Q: What does LDA give for defect chalcopyrite ZnIn2Se4?
A: The calculated band-gap energy is 0.86 eV.
As measured, ZnIn2Se4 (I-4) has a band gap of 1.82 eV (defect chalcopyrite, photoelectric).